Calculated properties

Task: estimate the transition-state theory on HSE06-D3(BJ)//r²SCAN+rVV10 with a CCSD(T) cluster correction result for the reaction (O)2GaMe* + H2O → (O)2Ga(OH)* + CH4 (co-reactant's ligand exchange; following O-H* + GaMe3 → O-GaMe2* + CH4 and then O-H* + O-GaMe2* → (O)2GaMe* + CH4; the grafted Ga is bonded to two O of the surface) on amorphous SiO2 with 4.1 OH per nm² (1.45 nm² cell) (remark: r2SCAN+rVV10 missed its lab check on barriers; one patch of a glass that a learned potential made).
Answer: log10 of the rate of crossing the barrier in s⁻¹ (from the gas at 1 Torr, per free site, 200 °C) -6.3, log10 of the rate of crossing the barrier in s⁻¹ (from the gas at 1 Torr, per free site, 300 °C) -4.8, log10 of the rate of crossing the barrier in s⁻¹ (from the gas at 1 Torr, per free site, 400 °C) -3.7, log10 of the rate constant of crossing the barrier in s⁻¹ (from the adsorbed state, 100 °C) -10.9, log10 of the rate constant of crossing the barrier in s⁻¹ (from the adsorbed state, 200 °C) -5.8 and log10 of the rate constant of crossing the barrier in s⁻¹ (from the adsorbed state, 300 °C) -2.6